Calculated properties

Li4IBr3 in Pm-3m was studied in PBEsol (remark: doubtful), where its ε(0) equals 19.7.

Na4IBr3 in Pm-3m was studied in LDA, where its ε(0) equals 7.0.

Within PBEsol, In3BP4 in P-43m (remark: doubtful) is found to have an ε(0) of 16.1.

Within PBEsol, cubic ordered Na1.75Li0.25Se in P-43m is found to have an ε(0) of 8.2.

MgZnSe2 in R-3m was studied in PBE (remark: doubtful), where its ε(0) equals 47.7.

rhombohedral strontium nitride bromide (Sr2NBr) in R-3m was studied in PBEsol, where its ε(0) equals 15.0.

β-sodium azide was studied in PBEsol, where its ε(0) equals 4.9. Experiment gives it a static permittivity of 6.4.

diamond cubic silicon (at p = 3 GPa) was studied in PBEsol, where its ε(0) equals 13.3. Experimentally, Si (diamond structure, Fd-3m) at ambient pressure has a static permittivity of 11.9 (298 K).

tetragonal ordered KLiTe0.25S0.75 in I4mm was studied in PBEsol, where its ε(0) equals 9.2.

Within PBEsol, half-Heusler TaFeSb is found to have an ε(0) of 35.6.

Within PBEsol, zinc-blende beryllium telluride is found to have an ε(0) of 8.5.

Within PBEsol, tetragonal CdInGaTe4 (cadmium indium gallium telluride) in I-4 (remark: doubtful) is found to have an ε(0) of 13.8.

tetragonal ordered AgAl0.5Ga0.5Te2 in I-4 was studied in PBEsol (remark: doubtful), where its ε(0) equals 12.8.

orthorhombic Al2NP in Pmc2_1 was studied in PBEsol (remark: doubtful), where its ε(0) equals 12.4.

Within PBEsol, cubic ordered Na1.25Li0.75Te in P-43m is found to have an ε(0) of 8.8.

cubic titanium orthosilicate (TiSiO4) in F-43m was studied in PBEsol, where its ε(0) equals 4.9. When Ti0.5Si0.5O2 (alloy) is measured, the static permittivity is 23 (sol-gel film calcined at 600 C, 0.5 kHz to 13 MHz, approximate).

cubic ordered RbI0.25Cl0.75 in Pm-3m was studied in PBE, where its ε(0) equals 8.1.

Within PBEsol, trigonal ScInGaN3 (scandium indium gallium nitride) in P3m1 is found to have an ε(0) of 46.6.

Ca2MoWO8 in I-4 was studied in PBEsol, where its ε(0) equals 11.8.

zinc-blende cadmium telluride in F-43m was studied in PBEsol (remark: doubtful), where its ε(0) equals 12.6. As measured, it has a static permittivity of 10.2 (zincblende, 300 K).

Zn3STe2 in I-4m2 was studied in PBEsol (remark: doubtful), where its ε(0) equals 11.4.

K8Te3Se in Pm-3m was studied in PBEsol, where its ε(0) equals 6.1.

rock-salt lead(II) telluride in Fm-3m was studied in PBEsol (remark: doubtful), where its ε(0) equals 192.7. As measured, it has a static permittivity of 412.

Within PBEsol, tetragonal ordered Mg0.5Hg0.5S in P-4m2 (remark: doubtful) is found to have an ε(0) of 12.5.

Within PBEsol, CaSiF6 in Fm-3m is found to have an ε(0) of 4.4.

Within PBEsol, tetragonal ordered Al0.5Sc0.25In0.25N in P4mm (remark: doubtful) is found to have an ε(0) of 347.3.

Within PBEsol, tetragonal InBN2 in P-4m2 (remark: doubtful) is found to have an ε(0) of 18.2.

Within PBEsol, rhombohedral lithium azide (LiN3) in R-3m is found to have an ε(0) of 8.9.

Within PBEsol, cubic Na8S3O in Pm-3m is found to have an ε(0) of 8.3.

tetragonal YLuV2O8 (yttrium lutetium vanadium oxide) in I-4m2 was studied in PBEsol, where its ε(0) equals 11.7.

tetragonal ordered Sc0.5In0.5N in P4/mmm was studied in PBEsol (remark: doubtful), where its ε(0) equals 61.1.

Within PBEsol+U, trigonal zinc silicon nitride (ZnSiN2) in P3m1 (remark: doubtful) is found to have an ε(0) of 10.0.